InCu7O4 (#12), In_Cu⁰ (site 2 of 4), 36-atom cell, from the pure elements / r2SCAN meta-GGA / formation energy 0.00 eV